r2SCAN predicts that CoAl [Pm-3m] (under a constant hydrostatic pressure of 4 GPa, in tension along [100], other stresses relaxed, stress and strain counted from the hydrostatic state) (remark: run without spin, though a magnetic state lies lower at the highest stress; past the first instability in r2SCAN) has a true stress σ at a tensile strain of 42.5% of 42.1 GPa, a true stress σ at a tensile strain of 45% of 44.5 GPa, a true stress σ at a tensile strain of 47.5% of 46.5 GPa, a true stress σ at a tensile strain of 50% of 48.3 GPa, a true stress σ at a tensile strain of 52.5% of 49.9 GPa and a true stress σ at a tensile strain of 55% of 51.0 GPa.
PBEsol predicts that an ordered alloy with Sb substituting for 1 of 16 Cu atoms in Cu [Fm-3m] (neutral Cu15Sb cell of symmetry Im-3m, in tension along [110], other stresses relaxed) has a true stress σ at a tensile strain of 1% of 1.19 GPa, a true stress σ at a tensile strain of 2.5% of 2.59 GPa, a true stress σ at a tensile strain of 5% of 3.87 GPa, a true stress σ at a tensile strain of 6.2% of 4.15 GPa, a true stress σ at a tensile strain of 7.5% of 4.18 GPa and a true stress σ at a tensile strain of 8.8% of 4.04 GPa.